{"formula": "clean W(110)", "case": "reaction HfI4 → HfI3* + I*, 1.13 nm² cell", "xc": "r2SCAN+rVV10", "Bader charge of the reacting W atom at the transition state [e]": -0.19, "Bader charge of the reacting Hf atom at the transition state [e]": 1.36, "Bader charge of the reacting I atom at the transition state [e]": -0.46}